Simulation summary

Crystal & Symmetry & Method & Result \\
\hline
F6InMnSc & P312 & HSE06 & largest absolute integrated magnetization in any Mn atomic sphere 4.29 μ_B \\
CoS & P4/nmm & HSE06 & largest absolute integrated magnetization in any Co atomic sphere 0.72 μ_B \\
Fe2InI6Cl2 & P1 & HSE06 & largest absolute integrated magnetization in any Fe atomic sphere 3.76 μ_B; largest absolute integrated magnetization in any Cl atomic sphere 0.20 μ_B; largest absolute integrated magnetization in any I atomic sphere 0.10 μ_B \\
C8H24Cu5N34 & P-1 & HSE06 & largest absolute integrated magnetization in any Cu atomic sphere 0.67 μ_B \\
Cl6CrCsY & C2 & HSE06 & largest absolute integrated magnetization in any Cr atomic sphere 3.46 μ_B \\
CsF6MgTi & Imma & HSE06 & largest absolute integrated magnetization in any Ti atomic sphere 0.72 μ_B \\
Fe2Ti3W(PO4)6 & P1 & HSE06 & largest absolute integrated magnetization in any Fe atomic sphere 3.57 μ_B; largest absolute integrated magnetization in any W atomic sphere 1.38 μ_B; largest absolute integrated magnetization in any Ti atomic sphere 0.69 μ_B \\
Cl9LiMn2Rb3 & P-3m1 & HSE06 & largest absolute integrated magnetization in any Mn atomic sphere 4.19 μ_B \\
Li3Ni3IO8 & R-3m & HSE06 & largest absolute integrated magnetization in any Ni atomic sphere 1.70 μ_B; largest absolute integrated magnetization in any O atomic sphere 0.14 μ_B \\
Sr2MgNbO6 & Fm-3m & HSE06 & largest absolute integrated magnetization in any O atomic sphere 0.18 μ_B \\
Ag2F8Ge & C2/m & HSE06 & largest absolute integrated magnetization in any Ag atomic sphere 0.60 μ_B; largest absolute integrated magnetization in any F atomic sphere 0.16 μ_B \\
NiPdF2 & R-3m & HSE06 & largest absolute integrated magnetization in any Ni atomic sphere 1.73 μ_B; largest absolute integrated magnetization in any Pd atomic sphere 0.44 μ_B; largest absolute integrated magnetization in any F atomic sphere 0.11 μ_B \\